Calculated properties

NaLiNb2S4 (P-3m1) by PET-OMAD-S (machine-learned potential) → bulk modulus B0 79 GPa
orthorhombic YCoGe2 (Cmcm) by MACE-MPA-0 (machine-learned potential) → bulk modulus B0 107 GPa
hexagonal dirubidium uranium hexafluoride (P-62m) by DFT (r2SCAN) → bulk modulus B0 50 GPa
tetragonal Na4WO5 (I4) by DFT (PBEsol) → bulk modulus B0 45 GPa
hexagonal SrAgPb (P-62m) by DFT (PBEsol) → bulk modulus B0 44 GPa
rhombohedral MgCdC2N4 (R-3m) by PET-OMat-S (machine-learned potential) → bulk modulus B0 93 GPa
cubic ordered Al0.75Ga0.25 (Pm-3m) by MACE-MPA-0 (machine-learned potential) → bulk modulus B0 77 GPa
rock-salt burnt lime (Fm-3m) by rev-vdW-DF2 → bulk modulus B0 110 GPa; vs measured: bulk modulus = 111 GPa (lime, 298 K, isothermal)